First-principles data

amorphous-phase InGaZnO4, O atom (bonded to 1 In and 2 Ga; to 1 In, 2 Ga and 1 Zn without the defect; 2.49 Å from the defect) at an O vacancy holding one H (charge +1; as H on metal; the missing O was bonded to 2 In, 1 Ga and 1 Zn; nearest metals Ga at 1.7 Å, In at 2.4 Å, Zn at 2.6 Å, In at 2.8 Å and Zn at 3.2 Å) | r²SCAN (remark: not checked against measurements; a learned potential made the glass; without the cell's charged background, about 0.2 eV higher per unit of positive charge; with the core hole its sign may differ) | initial-state O 1s core-level binding energy shift relative to the O average in the defect-free film: 0.34 eV | initial-state O 1s core-level shift (CLS) from the same atom's binding energy in the pristine structure: -0.06 eV